DFT results

Within r²SCAN, one oxygen atom introduced into the amorphous TiB2 structure (in one cell, at the highest saddle of the easiest endless path, with nearby atoms B 1.75, Ti 2.00, Ti 2.02, Ti 2.02 Å away) (remark: a learned potential made the glass) is found to have an imaginary mode frequency of O, lowest of three, host atoms frozen of 199 cm⁻¹, a rigid-host ν_vib(O) for the middle of the three modes of 394 cm⁻¹ and an ω_max of the three O vibrational modes in the frozen-host approximation of 555 cm⁻¹.